Calculated properties

r2SCAN+rVV10 run on Cs4AsF in C2/c finished: electron mass (along a) = 0.21 m_e, electron mass (along b) = 0.23 m_e, electron mass (normal to the ab plane) = 0.27 m_e
r2SCAN+rVV10 run on C13H14N2 in P-1 finished: electron mass (at 16° from [10−1]) = 1.6 m_e, electron mass (at 24° from [111]) = 4.6 m_e, electron mass (at 5° from [1−10]) = 11 m_e
r2SCAN+rVV10 run on C18H16O3 in P-1 finished: electron mass (at 14° from c) = 5.7 m_e, electron mass (at 15° from the normal to the ac plane) = 15 m_e, electron mass (at 10° from the normal to the bc plane) = 30 m_e
r2SCAN+U run on UTlCl6 in C2/m finished: electron mass (at 14° from the normal to the ab plane) = 6.0 m_e, electron mass (along b) = 13 m_e